First-principles data

bare Ge(001)-2×1 surface, reaction PH3(g) → PH2* + H* (dissociative adsorption) at the two atoms of one dimer (bare Ge and bare Ge), 2.56 nm² supercell by RPBE//r2SCAN+rVV10 (remark: not checked against measurements) -> adsorption energy before reaction (negative if bound) -0.40 eV, reaction energy (from the separated reactants to the product) -0.84 eV
monolayer h-BN, etch step ClF3(g) → ClF2 (near the surface, with no covalent bond to it) + F (on 1 B), where the ClF2 is held as an anion (ClF3 breaking its Cl-F bond), cell area 1.35 nm² by HSE06-D3(BJ)//r2SCAN+rVV10 (remark: not checked against measurements) -> adsorption energy before reaction (negative if bound) -0.22 eV
Si(111), with one H on each top Si atom, etch step (*Si)3SiH + HBr(g) → (*Si)2SiHBr + *SiH (HBr breaking the Si-Si back bond), 1.15 nm² cell by RPBE//r2SCAN+rVV10 (remark: not checked against measurements) -> adsorption energy before reaction (negative if bound) 0.05 eV, reaction energy (from the separated reactants to the product) 0.54 eV
otherwise H-covered 4H-SiC(000-1), reaction C2H4(g) → C2H4* (addition to dangling bonds; one C atom bonds to the bare site) at a bare C atom, a neighbouring C bears H, 0.98 nm² cell by RPBE//r2SCAN+rVV10 (remark: not checked against measurements) -> adsorption energy before reaction (negative if bound) 0.15 eV, reaction energy (from the separated reactants to the product) -0.11 eV
α-cristobalite SiO2(101) with 4.9 single silanols per nm², reaction O-Hf(NEtMe)3* + H2Se → O-Hf(NEtMe)2(SeH)* + HNEtMe (co-reactant's ligand exchange; following O-H* + Hf(NEtMe)4 → O-Hf(NEtMe)3* + HNEtMe; the grafted Hf is bonded to one O and one OH of the surface), 1.63 nm² cell by rev-vdW-DF2//r2SCAN+rVV10 (remark: not checked against measurements) -> adsorption energy before reaction (negative if bound) -0.42 eV, reaction energy (from the separated reactants to the separated products, at the best site found) -0.53 eV
bare a-Al2O3 slab, ligand transfer O* + SO2Cl2 → O-SO2Cl* + Cl*, which hands Cl to a top Al atom (originally bonded to 3 O), 1.11 nm² supercell by r2SCAN+rVV10 (remark: not checked against measurements; one patch of a glass that a learned potential made) -> adsorption energy before reaction (negative if bound) -0.96 eV, reaction energy (from the separated reactants to the product) -2.74 eV, reaction energy (from the separated reactants to the product, at the best site found) -2.82 eV
chlorinated (-111) facet of m-HfO2 carrying 9.2 Cl per square nanometre, ligand transfer Cl* + Zn(C2H5)2 → C2H5* + ZnCl(C2H5), which hands C2H5 to a top Hf atom (originally bonded to 4 O and 3 Cl), 1.31 nm² supercell by ωB97M-V//r2SCAN+rVV10 (remark: not checked against measurements; includes the strain of a crowded layer) -> adsorption energy before reaction (negative if bound) -0.62 eV
H-covered In0.5Ga0.5P(001)-2×2, reaction H(g) + H* → H2(g) (abstraction by a radical) at a surface P atom, a single H on every dimer, surface cell of 1.28 nm² by HSE06-D3(BJ)//r2SCAN+rVV10 (remark: not checked against measurements; an electron probably moves on adsorption; one random arrangement of the alloy; the surface has already gained unpaired spins) -> adsorption energy before reaction (negative if bound) -0.58 eV
monoclinic ZrO2(-111) with a bridging hydroxyl coverage of 4.5 OH/nm², reaction O-H* + HfCl4 → O-HfCl3* + HCl (first ligand exchange), 1.33 nm² supercell by HSE06-D3(BJ)//r2SCAN+rVV10 (remark: not checked against measurements; a more strongly bound state lies off this path) -> adsorption energy before reaction (negative if bound) -3.61 eV
bare Ag(111) surface, etch step HCl(g) → Cl (on 3 Ag) + H (on 3 Ag) (HCl breaking its H-Cl bond), 1.15 nm² supercell by rev-vdW-DF2//r2SCAN+rVV10 (remark: not checked against measurements) -> adsorption energy before reaction (negative if bound) -0.17 eV, reaction energy (from the separated reactants to the product) -0.58 eV
β-Si3N4(0001) terminated with 6.0 NH2 and 6.0 NH groups per nm², reaction N-H* + SiMe3(OMe) → N-SiMe3* + MeOH (first ligand exchange), 1.50 nm² supercell by r2SCAN+rVV10 (remark: not checked against measurements) -> adsorption energy before reaction (negative if bound) -0.49 eV, reaction energy (from the separated reactants to the separated products) 0.20 eV, reaction energy (from the separated reactants to the adsorbed products, before desorption) -0.05 eV, desorption energy of the gaseous product 0.25 eV
TiN(111), with a full layer of O in the places of the next N, and H on one O in three, reaction O-H* + HfCl4 → O-HfCl3* + HCl (first ligand exchange), 0.93 nm² supercell by rev-vdW-DF2//r2SCAN+rVV10 (remark: not checked against measurements) -> adsorption energy before reaction (negative if bound) -1.14 eV, reaction energy (from the separated reactants to the separated products) -1.00 eV, reaction energy (from the separated reactants to the adsorbed products, before desorption) -1.42 eV, desorption energy of the gaseous product 0.42 eV